We ran r2SCAN on Ti₂Pd₅Pt₅ (C2/m, No. 12) and found that its ⟨V_Bader⟩(Ti) is 9.0 Å^3, its ⟨V_Bader⟩(Pd) is 14.9 Å^3 and its ⟨V_Bader⟩(Pt) is 17.4 Å^3.
When C₂₆H₁₈Br₂N₂Ni (P1̄, No. 2) is calculated with r2SCAN+rVV10, the ⟨V_Bader⟩(N) is 15.9 Å^3, the ⟨V_Bader⟩(H) is 6.5 Å^3, the ⟨V_Bader⟩(Ni) is 12.9 Å^3, the ⟨V_Bader⟩(C) is 11.1 Å^3 and the ⟨V_Bader⟩(Br) is 38.1 Å^3.
When Zr₂Co₃ (Fdd2, No. 43) is calculated with r2SCAN, the ⟨V_Bader⟩(Zr) is 14.5 Å^3 and the ⟨V_Bader⟩(Co) is 15.8 Å^3.
We ran r2SCAN on Hf₆Zn₅In (Immm, No. 71) and found that its ⟨V_Bader⟩(Hf) is 17.0 Å^3, its ⟨V_Bader⟩(Zn) is 18.9 Å^3 and its ⟨V_Bader⟩(In) is 23.6 Å^3.
When Sr₂CaSi₂ (Immm, No. 71) is calculated with r2SCAN, the ⟨V_Bader⟩(Sr) is 22.0 Å^3, the ⟨V_Bader⟩(Ca) is 17.7 Å^3 and the ⟨V_Bader⟩(Si) is 42.6 Å^3.
When Ca₂Pd₇Si₄ (Pmn2₁, No. 31) is calculated with r2SCAN, the ⟨V_Bader⟩(Ca) is 13.2 Å^3, the ⟨V_Bader⟩(Pd) is 19.1 Å^3 and the ⟨V_Bader⟩(Si) is 14.4 Å^3.
We ran r2SCAN on CuAu₈Ga₂ (C2/m, No. 12) and found that its ⟨V_Bader⟩(Cu) is 11.4 Å^3, its ⟨V_Bader⟩(Au) is 20.0 Å^3 and its ⟨V_Bader⟩(Ga) is 13.6 Å^3.
When gamma-TiCu is calculated with r2SCAN, the ⟨V_Bader⟩(Ti) is 12.5 Å^3 and the ⟨V_Bader⟩(Cu) is 15.2 Å^3.
When Ba₂Ni₃Fe₈Sb₂O₂₂ (C2/m, No. 12) is calculated with r2SCAN+U, the ⟨V_Bader⟩(Ba) is 22.9 Å^3, the ⟨V_Bader⟩(Ni) is 9.9 Å^3, the ⟨V_Bader⟩(Fe) is 8.0 Å^3, the ⟨V_Bader⟩(Sb) is 9.2 Å^3 and the ⟨V_Bader⟩(O) is 12.6 Å^3.
We ran r2SCAN on YbPdH₃ (Pm3̄m, No. 221) and found that its ⟨V_Bader⟩(Yb) is 15.7 Å^3, its ⟨V_Bader⟩(Pd) is 18.2 Å^3 and its ⟨V_Bader⟩(H) is 5.5 Å^3.
We ran r2SCAN on K2TlAgF6 (P21/c) and found that its ⟨V_Bader⟩(K) is 19.6 Å^3, its ⟨V_Bader⟩(Tl) is 15.2 Å^3, its ⟨V_Bader⟩(Ag) is 19.4 Å^3 and its ⟨V_Bader⟩(F) is 16.3 Å^3.
We ran r2SCAN on V3C (Cmcm) and found that its ⟨V_Bader⟩(V) is 10.7 Å^3 and its ⟨V_Bader⟩(C) is 10.7 Å^3.
When ordered IrGa₀.₅Al₁.₅ (Pmc2₁, No. 26) is calculated with r2SCAN, the ⟨V_Bader⟩(Ir) is 29.2 Å^3, the ⟨V_Bader⟩(Ga) is 13.3 Å^3 and the ⟨V_Bader⟩(Al) is 5.7 Å^3.
We ran r2SCAN on Mg₂CuAg (P4/mmm, No. 123) and found that its ⟨V_Bader⟩(Mg) is 6.1 Å^3, its ⟨V_Bader⟩(Cu) is 25.9 Å^3 and its ⟨V_Bader⟩(Ag) is 28.4 Å^3.
When Zn2Co3O8 (P-1) is calculated with r2SCAN+U, the ⟨V_Bader⟩(Zn) is 9.6 Å^3, the ⟨V_Bader⟩(Co) is 6.6 Å^3 and the ⟨V_Bader⟩(O) is 11.0 Å^3.
When BaLaPd₁₀ (Pmmm, No. 47) is calculated with r2SCAN, the ⟨V_Bader⟩(Ba) is 23.6 Å^3, the ⟨V_Bader⟩(La) is 20.9 Å^3 and the ⟨V_Bader⟩(Pd) is 18.2 Å^3.
When Ni4Be3Si (R-3m) is calculated with r2SCAN, the ⟨V_Bader⟩(Ni) is 14.3 Å^3, the ⟨V_Bader⟩(Be) is 2.1 Å^3 and the ⟨V_Bader⟩(Si) is 10.7 Å^3.
We ran r2SCAN on CaPd₂InGa (P4/nmm, No. 129) and found that its ⟨V_Bader⟩(Ca) is 14.6 Å^3, its ⟨V_Bader⟩(Pd) is 24.2 Å^3, its ⟨V_Bader⟩(In) is 22.1 Å^3 and its ⟨V_Bader⟩(Ga) is 16.8 Å^3.
We ran r2SCAN on VPt9In2 (P4/mmm) and found that its ⟨V_Bader⟩(V) is 9.1 Å^3, its ⟨V_Bader⟩(Pt) is 17.1 Å^3 and its ⟨V_Bader⟩(In) is 12.8 Å^3.
When Ca₂YRuO₆ (Pc, No. 7) is calculated with r2SCAN, the ⟨V_Bader⟩(Ca) is 11.4 Å^3, the ⟨V_Bader⟩(Y) is 12.7 Å^3, the ⟨V_Bader⟩(Ru) is 9.7 Å^3 and the ⟨V_Bader⟩(O) is 13.5 Å^3.
We ran r2SCAN+rVV10 on C₇H₂F₅NO (P2₁/c, No. 14) and found that its ⟨V_Bader⟩(C) is 8.1 Å^3, its ⟨V_Bader⟩(H) is 2.5 Å^3, its ⟨V_Bader⟩(O) is 16.5 Å^3, its ⟨V_Bader⟩(N) is 17.0 Å^3 and its ⟨V_Bader⟩(F) is 14.9 Å^3.
We ran r2SCAN+rVV10 on Rb4AgAuBi2 (C2/m) and found that its ⟨V_Bader⟩(Rb) is 31.8 Å^3, its ⟨V_Bader⟩(Ag) is 34.6 Å^3, its ⟨V_Bader⟩(Au) is 39.0 Å^3 and its ⟨V_Bader⟩(Bi) is 51.9 Å^3.
When TiVPtZn (F-43m) is calculated with r2SCAN, the ⟨V_Bader⟩(Ti) is 10.0 Å^3, the ⟨V_Bader⟩(V) is 12.1 Å^3, the ⟨V_Bader⟩(Pt) is 23.8 Å^3 and the ⟨V_Bader⟩(Zn) is 12.8 Å^3.
When γ-B is calculated with r2SCAN, the ⟨V_Bader⟩(B) is 7.0 Å^3.